First-principles data

Within HSE06, a substitutional iridium impurity at the silicon site in β-silicon nitride in P63/m, no. 176 (net spin 0 μB at charge -3 and 1 μB at charge -4) (remark: an unsure charge correction; such values missed their lab check) is found to have a PL FWHM (0 K, hole capture, initial charge -4) of 0.49 eV.
Vanadium (V, which isn't a vacancy) on Ga's site in zinc-blende GaAs in F-43m (net spin 2 μB at charge 0 and 3 μB at charge -1) was studied in HSE06 (remark: such values missed their lab check), where its PL FWHM (0 K, hole capture, initial charge -1) equals 0.12 eV.
A substitutional rhenium impurity at the zirconium site in monoclinic zirconia in P21/c, no. 14 (net spin 1 μB at charge -4 and 0 μB at charge -5) was studied in r2SCAN (remark: one charge is never the lowest (negative U); the host also self-traps holes; such values missed their lab check), where its PL FWHM (0 K, hole capture, initial charge -5) equals 0.46 eV.
Within r2SCAN, O on C's site next to a vacancy of Si in 4H-SiC in P63mc (on the hexagonal site of C and the quasi-cubic site of Si, net spin 1 μB at charge +1 and 2 μB at charge 0) (remark: may be a broken-symmetry spin state; such values missed their lab check) is found to have an emission linewidth at 0 K for electron capture by the +1 charge state of 0.33 eV.
Within DD-r2SCAN, a zirconium vacancy in ordered Hf0.5Zr0.5O2 in Pc, no. 7 (net spin 1 μB at charge -3 and 0 μB at charge -4, in a metastable form at charge -4) (remark: one charge is never the lowest (negative U); such values missed their lab check) is found to have an emission linewidth at 0 K for electron capture by the -3 charge state of 0.61 eV.
Within HSE06, a substitutional tantalum impurity at the hafnium site in hafnium oxide in Pca21, no. 29 (net spin 0 μB at charge -3 and 1 μB at charge -4) (remark: such values missed their lab check) is found to have a PL FWHM (0 K, hole capture, initial charge -4) of 0.40 eV.
Within HSE06, a gallium vacancy neighboring a substitutional fluorine impurity at the nitrogen site in gallium nitride (net spin 1 μB at charge 0 and 0 μB at charge -1) (remark: such values missed their lab check) is found to have an emission linewidth at 0 K for electron capture by the 0 charge state of 0.43 eV and a PL FWHM (0 K, hole capture, initial charge -1) of 0.34 eV.
Within HSE06, Ag on Ti's site in rutile TiO2 in P42/mnm (net spin 1 μB at charge -2 and 0 μB at charge -3) (remark: depends on the cell's size; the host also self-traps holes; such values missed their lab check) is found to have a PL FWHM (0 K, hole capture, initial charge -3) of 0.45 eV.
Mn on La's site in hexagonal La2O3 in P-3m1 (net spin 3 μB at charge +1 and 4 μB at charge 0, in a metastable form at charge 0) was studied in r2SCAN (remark: one charge is never the lowest (negative U); such values missed their lab check), where its emission linewidth at 0 K for electron capture by the +1 charge state equals 0.56 eV.
Interstitial Fe in α-quartz SiO2 in P3221 (net spin 3 μB at charge -1 and 2 μB at charge -2, in a metastable form at charge -1) was studied in r2SCAN (remark: such values missed their lab check), where its PL FWHM (0 K, hole capture, initial charge -2) equals 0.55 eV.
A substitutional tungsten impurity at the indium site in IGZO in P2/m, no. 10 (with its cations ordered, on the In site with 6 O neighbours at a mean 2.19 Å, net spin 1 μB at charge +2 and 2 μB at charge +1) was studied in HISS (remark: such values missed their lab check), where its PL FWHM (0 K, hole capture, initial charge +1) equals 0.51 eV.
Within HSE06, mercury at a substitutional site in germanium (net spin 2 μB at charge 0 and 1 μB at charge -1) (remark: the spin is unsure; less sure for a partly filled level; depends on the cell's size; such values missed their lab check) is found to have an emission linewidth at 0 K for electron capture by the 0 charge state of 0.06 eV and a PL FWHM (0 K, hole capture, initial charge -1) of 0.05 eV.
Within HSE06, a single vacancy neighboring bismuth at a substitutional site in silicon (net spin 2 μB at charge +1 and 1 μB at charge 0) (remark: the spin is unsure; may be a broken-symmetry spin state; such values missed their lab check) is found to have an emission linewidth at 0 K for electron capture by the +1 charge state of 0.09 eV and a PL FWHM (0 K, hole capture, initial charge 0) of 0.06 eV.
Within HSE06, a substitutional lithium impurity at the indium site in cubic indium oxide (on the In site with 6 O neighbours at a mean 2.19 Å, net spin 1 μB at charge +1 and 0 μB at charge 0) (remark: the same atoms are lower as another defect; such values missed their lab check) is found to have an emission linewidth at 0 K for electron capture by the +1 charge state of 0.47 eV.
Within HISS, a silicon vacancy in hafnon (hafnium silicate) (net spin 1 μB at charge -3 and 0 μB at charge -4, in a metastable form at charge -3) (remark: one charge is never the lowest (negative U); an unsure charge correction; such values missed their lab check) is found to have an emission linewidth at 0 K for electron capture by the -3 charge state of 0.61 eV.
A substitutional cobalt impurity at the silicon site in zincblende Si0.5Ge0.5 (an ordered alloy, net spin 1 μB at charge 0 and 2 μB at charge -1) was studied in HSE06 (remark: may be a broken-symmetry spin state; such values missed their lab check), where its emission linewidth at 0 K for electron capture by the 0 charge state equals 0.08 eV.
A substitutional phosphorus impurity at the oxygen site in sapphire (alumina) (net spin 1 μB at charge +2 and 0 μB at charge +1, in a metastable form at charge +1) was studied in HISS (remark: one charge is never the lowest (negative U); such values missed their lab check), where its emission linewidth at 0 K for electron capture by the +2 charge state equals 0.75 eV and its PL FWHM (0 K, hole capture, initial charge +1) equals 0.67 eV.